Q: What does DFT (r2SCAN) give for a neutral Se antisite on the Pb site (site 2 of 2) in MgPb2Sn2Se5 (space group No. 44) (30-atom cell)?
A: The computed widest gap near the Fermi level is 0.470 eV and the computed gap between filled and empty levels is 0.470 eV.

Q: What does DFT (PBEsol) give for a (010) film of BaAg (about 10 Å thick, with Cu for the outermost Ag)?
A: The work function is 2.50 eV.

Task: estimate the hybrid DFT (HSE06) result for the (110) face of YSc2InN4 (space group No. 74) (6.9 Å film).
Answer: ionization energy 4.25 eV

Task: estimate the DFT (r2SCAN) result for Hf at the Zn position in lithium niobate-type ZnGeO3 (1 in 8).
Answer: lattice constant a 5.048 Å, lattice constant c 14.34 Å, mean distance from the doped site to its 3 nearest neighbours 2.028 Å and change in volume per atom 11.25 %

Q: What does mBEEF give for AcScTeO6 (space group No. 149)?
A: The computed widest gap near the Fermi level is 3.655 eV and the computed gap between filled and empty levels is 3.655 eV.

Task: estimate the rev-vdW-DF2 result for a neutral Pt vacancy (site 2 of 2) in HfPt3Se8 (space group No. 164) (36-atom cell, from the pure elements).
Answer: formation energy 2.68 eV

Q: What does hybrid DFT (HSE06) give for the (11-20) surface of Sc6BiO12 (space group R-3) (9.4 Å film)?
A: The density of states within about 0.2 eV of the Fermi level is 0.408 states/eV per atom.

Task: estimate the DFT (PBEsol) result for Ta at the Mo position in Nb2MoSi2 (space group No. 127) (1 in 6).
Answer: substitution energy -0.41 eV

Q: What does HISS give for GaAl2AsSb2 (space group No. 156)?
A: The computed widest gap near the Fermi level is 0.694 eV and the computed gap between filled and empty levels is 0.694 eV.

Q: What does DFT (r2SCAN) give for a film, in (001) orientation, of MnO2 (about 10 Å thick) (remark: not the ground state)?
A: The ionization energy is 7.31 eV.

Q: What does BEEF-vdW give for ordered NbMoS3.5Se0.5 (space group No. 156)?
A: The density of states within about 0.4 eV of the Fermi level is 0.370 states/eV per atom.

Task: estimate the hybrid DFT (HSE06) result for ordered Si0.5Ge0.25Sn0.25 (space group No. 10).
Answer: computed widest gap near the Fermi level 0.266 eV and computed gap between filled and empty levels 0.266 eV